[r²SCAN+rVV10] monoclinic Sr5Au2N2 in C2/m: absorption of a small sphere in water (400 to 700 nm) = 26 μm²/μm³, absorption of a small sphere in water (700 to 1350 nm) = 10 μm²/μm³
[DFT-r2SCAN] VMoRhPt in Pmmm: absorption of a small sphere in water (400 to 700 nm) = 7.9 μm²/μm³, absorption of a small sphere in water (700 to 1350 nm) = 3.1 μm²/μm³
[DFT-r2SCAN] tetragonal YRhIn5 in P4/mmm: absorption of a small sphere in water (400 to 700 nm) = 14 μm²/μm³, absorption of a small sphere in water (700 to 1350 nm) = 4.9 μm²/μm³
[DFT-r2SCAN] orthorhombic Ni5PtZn6 in Cmmm: absorption of a small sphere in water (400 to 700 nm) = 23 μm²/μm³, absorption of a small sphere in water (700 to 1350 nm) = 5.2 μm²/μm³
[DFT-r2SCAN] orthorhombic CaPdSi2 in Cmcm: absorption of a small sphere in water (400 to 700 nm) = 22 μm²/μm³, absorption of a small sphere in water (700 to 1350 nm) = 8.7 μm²/μm³
[DFT-r2SCAN] tetragonal SrAg6Al2 in P4/mmm: absorption of a small sphere in water (400 to 700 nm) = 28 μm²/μm³, absorption of a small sphere in water (700 to 1350 nm) = 3.3 μm²/μm³
[DFT-r2SCAN] monoclinic Mg8PtAu2 in C2/m: absorption of a small sphere in water (400 to 700 nm) = 17 μm²/μm³, absorption of a small sphere in water (700 to 1350 nm) = 3.5 μm²/μm³
[DFT-r2SCAN] tetragonal HfPd5Ge in P4/mmm: absorption of a small sphere in water (400 to 700 nm) = 11 μm²/μm³, absorption of a small sphere in water (700 to 1350 nm) = 2.5 μm²/μm³
[DFT-r2SCAN] CuMgSbSe3 in P21/m: absorption of a small sphere in water (400 to 700 nm) = 6.5 μm²/μm³, absorption of a small sphere in water (700 to 1350 nm) = 2.0 μm²/μm³
[DFT-r2SCAN] orthorhombic Mg2Ga6Ge in Immm: absorption of a small sphere in water (400 to 700 nm) = 4.2 μm²/μm³, absorption of a small sphere in water (700 to 1350 nm) = 1.3 μm²/μm³
[r²SCAN+rVV10] CrCl2F4 in C2/m: absorption of a small sphere in water (400 to 700 nm) = 5.0 μm²/μm³, absorption of a small sphere in water (700 to 1350 nm) = 20 μm²/μm³
[DFT-r2SCAN] hexagonal SrIn4Sn in P6/mmm: absorption of a small sphere in water (400 to 700 nm) = 8.0 μm²/μm³, absorption of a small sphere in water (700 to 1350 nm) = 2.1 μm²/μm³
[DFT-r2SCAN] tetragonal La2Ni4AlSn3 in P-4m2: absorption of a small sphere in water (400 to 700 nm) = 21 μm²/μm³, absorption of a small sphere in water (700 to 1350 nm) = 8.2 μm²/μm³
[DFT-r2SCAN] tetragonal IrCuAu in P4/nmm: absorption of a small sphere in water (400 to 700 nm) = 13 μm²/μm³, absorption of a small sphere in water (700 to 1350 nm) = 2.6 μm²/μm³
[DFT-r2SCAN] orthorhombic ZrCuIn in Cmcm: absorption of a small sphere in water (400 to 700 nm) = 13 μm²/μm³, absorption of a small sphere in water (700 to 1350 nm) = 4.8 μm²/μm³
[DFT-r2SCAN] tetragonal Hf2Ni3Ag in P4mm: absorption of a small sphere in water (400 to 700 nm) = 9.2 μm²/μm³, absorption of a small sphere in water (700 to 1350 nm) = 7.7 μm²/μm³
[DFT-r2SCAN] orthorhombic NbVW14 in Cmmm: absorption of a small sphere in water (400 to 700 nm) = 11 μm²/μm³, absorption of a small sphere in water (700 to 1350 nm) = 4.5 μm²/μm³
[DFT-r2SCAN] Y4RhGa12 in Im-3m: absorption of a small sphere in water (400 to 700 nm) = 12 μm²/μm³, absorption of a small sphere in water (700 to 1350 nm) = 4.0 μm²/μm³
[DFT-r2SCAN] tetragonal Mn3Ni4Ga in I4/mmm: absorption of a small sphere in water (400 to 700 nm) = 18 μm²/μm³, absorption of a small sphere in water (700 to 1350 nm) = 7.5 μm²/μm³
[DFT-r2SCAN] orthorhombic NiCuAuZn in Pmmm: absorption of a small sphere in water (400 to 700 nm) = 15 μm²/μm³, absorption of a small sphere in water (700 to 1350 nm) = 4.5 μm²/μm³
[DFT-r2SCAN] tetragonal Y3Ag2Ga in P4/mmm: absorption of a small sphere in water (400 to 700 nm) = 23 μm²/μm³, absorption of a small sphere in water (700 to 1350 nm) = 6.3 μm²/μm³
[DFT-r2SCAN] Ca3ZnAl3Ge2 in P-62m: absorption of a small sphere in water (400 to 700 nm) = 13 μm²/μm³, absorption of a small sphere in water (700 to 1350 nm) = 3.2 μm²/μm³
[DFT-r2SCAN] NaCl-type gadolinium phosphide: absorption of a small sphere in water (400 to 700 nm) = 13 μm²/μm³, absorption of a small sphere in water (700 to 1350 nm) = 4.6 μm²/μm³
[DFT-r2SCAN] monoclinic Ca2Rh2GaSn3 in Cm: absorption of a small sphere in water (400 to 700 nm) = 20 μm²/μm³, absorption of a small sphere in water (700 to 1350 nm) = 7.5 μm²/μm³